First-principles data

DFT-PBE gives LiScBiNbO6 in Pm (remark: doubtful: it includes the strain energy of another functional's geometry) a formation energy referenced to the Pm phases of LiBi2NbO6 and LiSc2NbO6 of -28.54 meV/atom.